When LaCuMgSeS$_2$ in Cmcm is calculated with r2SCAN+rVV10, the heat of formation is -1.60 eV/atom.

When Li$_4$CoPtO$_6$ in C2 is calculated with r2SCAN+U, the heat of formation is -1.62 eV/atom.